Computed values

With rev-vdW-DF2, we obtain for the H adatom on F-precovered, Al-terminated Al3Ti(110) (15.0 F/nm²) (surface cell area 1.4 nm²) (remark: the surface itself rearranges; the layer has a lower arrangement that the search missed; may include a further rebuilding of the surface) a shortest bond from adsorbate H to surface Ti of 1.79 Å and a shortest bond from adsorbate H to surface Al of 1.80 Å.